Calculations on the 6-cation-layer α-Al2O3(10-10) slab (corundum, R-3c) in vacuum (indexed on a 4.8 × 4.8 × 13.0 Å cell, bare) with r2SCAN+rVV10 (remark: not checked against measurements) yield a mean cation–anion bond length in cation layer 1 (numbered from the surface, average of the two faces) of 1.786 Å, a mean cation–anion bond length in cation layer 2 (numbered from the surface, average of the two faces) of 1.889 Å and a mean cation–anion bond length in cation layer 3 (numbered from the surface, average of the two faces) of 1.883 Å.
Calculations on a step kink (step edge ∥ [011]) on the (100) surface of Ni [Fm-3m, #225] (unreconstructed, from the vicinal (11 -2 1) surface with kinks 7.3 Å apart and terraces 9.0 Å wide) with LDA on rescaled PBEsol geometries (remark: the same calculation in r2SCAN+rVV10 missed its lab check) yield an energy cost of forming a single kink of 201 meV, an average distance between independent, thermally generated kinks as estimated at 25 °C of 310 nm, an average distance between independent, thermally generated kinks as estimated at 200 °C of 17 nm and an average distance between independent, thermally generated kinks as estimated at 400 °C of 4.2 nm.
Calculations on gas-phase AsH3⁺ formation via e⁻ + TaF5(AsH3) → TaF5 + AsH3⁺ + 2e⁻ with PBE0-D3(BJ)//ωB97X-D3(BJ) (remark: not checked against measurements) yield a reaction threshold energy from thermochemistry at 0 K of 10.14 eV.
With r2SCAN, we obtain for a Zn atom (bonded to 5 O; to 4 O without the defect; 3.07 Å from the defect) at an O vacancy holding one H (charge -1; as H on metal; the missing O was bonded to 3 In and 1 Ga; nearest metals In at 1.6 Å, In at 1.7 Å, In at 2.5 Å, In at 3.3 Å and In at 3.4 Å) in amorphous In-Ga-Zn oxide (In:Ga:Zn = 4:1:1) (remark: not checked against measurements; a learned potential made the glass; it may ionize in a larger cell; metals trap two of the electrons, and in HSE06 such forms are almost never as stable as charge +1; without the cell's charged background, about 0.2 eV higher per unit of positive charge; with the core hole its sign may differ) an initial-state contribution to the Zn 1s binding energy shift from the average over Zn atoms in the defect-free film of -0.47 eV and a Zn 1s binding energy shift in the initial-state approximation, relative to the same atom without the defect of -0.37 eV.
Calculations on a Sn–F defect pair (Sn_Ga–F_i) in InGaZnO4 [P2/m, #10] (Ga and Zn ordered in rows, charge +1, spin 1/2, about Cs symmetry, nucleus: Zn with 4 O at 1.96 to 1.99 Å, 3.53 Å from the atom with the most spin, mean of 2 alike) with HSE06 (remark: the isotropic part lacks core polarization) yield an isotropic part of the zinc-67 hyperfine coupling of -8.93 MHz and a Zn-67 anisotropic HFCC A_dip (A∥ = A_iso + 2A_dip) of -0.86 MHz.
Calculations on TaBr5 + SiHCl3 → Ta(SiCl3)Br4 + HBr (silylation, gas phase) with transition-state theory with Eckart tunneling on PBE0-D3(BJ)//ωB97X-D3(BJ) (remark: not checked against measurements) yield a log10 of the bimolecular rate constant in cm³/(molecule·s) at 100 °C (high-pressure limit) of -32.6, a log10 of the bimolecular rate constant in cm³/(molecule·s) at 200 °C (high-pressure limit) of -29.0, a log10 of the bimolecular rate constant in cm³/(molecule·s) at 300 °C (high-pressure limit) of -26.7 and a log10 of the bimolecular rate constant in cm³/(molecule·s) at 400 °C (high-pressure limit) of -25.0.
With r2SCAN, we obtain for a Ru interstitial defect (Ru_i) in rutile GeO2 a QTAIM charge of the Ru atom with the defect in the +4 charge state of 1.78 e, a QTAIM charge of the Ru atom with the defect in the +3 charge state of 1.44 e and a QTAIM charge of the Ru atom with the defect in the +2 charge state of 1.09 e.
Calculations on V_O in a-In-Ga-Zn-O (In:Ga:Zn = 5:1:3) (168-atom sample no. 1) with r2SCAN (remark: a learned potential made the glass; not checked against measurements; the RPA puts such levels lower in energy; corrected for the glass's own relaxation; the neutral vacancy may ionise in a larger cell) yield a CTL (+2/0) depth from the CBM, most stable site at each charge of -0.59 eV.
With r2SCAN+rVV10, we obtain for HfO2 in the polar orthorhombic Pca2_1 structure with Y replacing 6.25% of the cations and O vacancies on 1.56% (compensating) and 1.56% (uncompensated) of the O sites (stress-free, one quasi-random Hf30Y2O62 cell) a cell volume normalized per cation site of 33.38 Å^3 and a mean anion polar displacement (fluorite reference) of 0.275 Å.
With rev-vdW-DF2, we obtain for the surface reaction CH2CHCH_ads → CHCHCH_ads + H_ads on NiAl(110), Al/Ni termination a TS C···H distance (bond cleavage) of 1.83 Å, a rigid-slab imaginary frequency at the first-order saddle point, given as a positive number of 687 1/cm, a transition-state net Bader charge of the adsorbate of -1.64 e and a zero-point vibrational energy correction to the forward reaction barrier of -0.13 eV.
With rev-vdW-DF2, we obtain for Mg in place of one Rh atom 4.0 Å below the Rh(110) surface a vertical offset of Mg above the highest atoms of the clean substrate of -3.88 Å, a distance of Mg from the ideal lattice position of 0.07 Å, a distance from the magnesium atom to its nearest rhodium neighbor of 2.69 Å, a net Bader charge of Mg of 1.52 e and a maximum host-atom displacement of 0.04 Å.
Calculations on a (100) superlattice of rutile TiO2 and SiO2 (5 and 1 cation planes in turn, stress-free, space group P2/m, the ideal rutile cell's axes) with LDA (remark: not checked against measurements) yield a cell length a of 4.516 Å, a lattice constant b of 4.477 Å, a unit-cell dimension c of 2.875 Å, a volume per formula unit of 29.07 Å^3 and a maximum absolute deviation of the lattice angles α, β, γ from 90° of 0.4 degrees.
With r2SCAN-D4//ωB97X-D3(BJ), we obtain for gaseous B(NH3) (name: ammineboron) (remark: not checked against measurements) an anion vertical detachment energy (anion consists of loosely bound fragments) of 1.71 eV.
With RPBE//rev-vdW-DF2, we obtain for HF surface species on a CoSi2(111) slab with silicon termination (remark: the same calculation in rev-vdW-DF2 missed its lab check) an E_ads (negative if bound) of -0.09 eV.
With ωB97M(2)//PBE0-D3(BJ), we obtain for the gas-phase reaction RuI → Ru + I (remark: not checked against measurements; spin-orbit coupling is treated only roughly) a bond-breaking enthalpy at 298 K of 258.1 kJ/mol.
With r2SCAN+rVV10 with PBEsol's Born charges and ε∞, we obtain for perovskite-phase CaZrO3 ((111) film at -2% biaxial strain, space group P21/c, pseudocubic axes a ≤ b ≤ c, single domain at 0 K and fixed strain) (remark: not checked against measurements) an avg. static dielectric constant κ of 32.1, a static dielectric constant perpendicular to the film of 36.3, a total (electronic + ionic) dielectric constant along a of 40.8, a static κ along the b axis of 27.7 and a static permittivity εc of 27.7.